Computed values

crystal & symmetry & system & method & remark & result \\
\hline
CO2 & P42/mnm, no. 136 & under 4 GPa & PBEsol+D3 & doubtful & reciprocal of the direction-averaged inverse hole effective mass 2.198 m0 \\
Y4Ag4Se3STe4 & Pm, no. 6 & [001]–[010] shear strain: +3.6% & DFT-r2SCAN & - & reciprocal of the direction-averaged inverse hole effective mass 0.680 m0; energy relative to the unstrained structure 2.227 meV atom⁻¹; shear stress 0.718 GPa \\
BeCd6Te7 & R3, no. 146 & - & GLLB-SC & - & reciprocal of the direction-averaged inverse hole effective mass 0.231 m0 \\
BaHfSb2O8 & C2/m, no. 12 & (001) plane strained biaxially by +1.5% & LMBJ & doubtful & reciprocal of the direction-averaged inverse hole effective mass 7.369 m0 \\
Cd2SSe & P3m1 & +3.38% shear strain between [11-20] and [1-100] & DFT (LDA) & - & reciprocal of the direction-averaged inverse hole effective mass 0.199 m0 \\
Mg6SeS2Te3 & P31m, no. 157 & (0001) plane strained biaxially by +1% & r2SCAN+D4 & doubtful & reciprocal of the direction-averaged inverse hole effective mass 0.527 m0 \\
C8H12S4 & P-1, no. 2 & under 0.5 GPa & rVV10 & - & reciprocal of the direction-averaged inverse hole effective mass 1.958 m0 \\
CdMnSe2 & Cm, no. 8 & - & vdW-DF-cx+U & - & reciprocal of the direction-averaged inverse hole effective mass 0.326 m0; max. atomic spin moment m_s 4.569 Bohr magnetons \\
Pb4Bi4Se5Te5 & Pm, no. 6 & - & rev-vdW-DF2 & - & reciprocal of the direction-averaged inverse hole effective mass 0.179 m0 \\
Ba3ZrHf2O9 & P4/mmm, no. 123 & under 3 GPa & optB88-vdW & doubtful & reciprocal of the direction-averaged inverse hole effective mass 1.147 m0 \\
C27H22N2O & P-1, no. 2 & under 2 GPa & non-SCC DFTB+LJ (tight binding) & doubtful & reciprocal of the direction-averaged inverse hole effective mass 7.930 m0 \\
tetragonal CaTiO3 & I4/mcm, no. 140 & - & DFT-PBEsol & doubtful & reciprocal of the direction-averaged inverse hole effective mass 1.963 m0 \\